Calculated properties

Y₅NiPb₃ (P6₃/mcm) | r²SCAN | reflectivity for light of wavelength 450 nm: 51 % | reflectivity for light of wavelength 550 nm: 46 % | reflectivity for light of wavelength 633 nm: 47 % | reflectivity for light of wavelength 650 nm: 48 %
Ni₂ZnIn₂ (P3̄m1) | r²SCAN | reflectivity for light of wavelength 450 nm: 51 % | reflectivity for light of wavelength 550 nm: 48 % | reflectivity for light of wavelength 633 nm: 47 % | reflectivity for light of wavelength 650 nm: 46 %
Sr2Ir4Sn3Ge (P-4m2) | r²SCAN | reflectivity for light of wavelength 450 nm: 47 % | reflectivity for light of wavelength 550 nm: 54 % | reflectivity for light of wavelength 633 nm: 57 % | reflectivity for light of wavelength 650 nm: 59 %
Ca₂MgPt₄Si₃ (P4̄m2) | r²SCAN | reflectivity for light of wavelength 450 nm: 46 % | reflectivity for light of wavelength 550 nm: 55 % | reflectivity for light of wavelength 633 nm: 61 % | reflectivity for light of wavelength 650 nm: 62 %
HfRh₆As₄ (P6̄m2) | r²SCAN | reflectivity for light of wavelength 450 nm: 48 % | reflectivity for light of wavelength 550 nm: 49 % | reflectivity for light of wavelength 633 nm: 49 % | reflectivity for light of wavelength 650 nm: 48 %
Ca₃Zn₂ (P4₂/mnm) | r²SCAN | reflectivity for light of wavelength 450 nm: 59 % | reflectivity for light of wavelength 550 nm: 73 % | reflectivity for light of wavelength 633 nm: 76 % | reflectivity for light of wavelength 650 nm: 76 %
YSc2Zn2 (Cmcm) | r²SCAN | reflectivity for light of wavelength 450 nm: 48 % | reflectivity for light of wavelength 550 nm: 51 % | reflectivity for light of wavelength 633 nm: 51 % | reflectivity for light of wavelength 650 nm: 52 %
Sr2AlGe (P21/m) | r²SCAN | reflectivity for light of wavelength 450 nm: 43 % | reflectivity for light of wavelength 550 nm: 41 % | reflectivity for light of wavelength 633 nm: 45 % | reflectivity for light of wavelength 650 nm: 45 %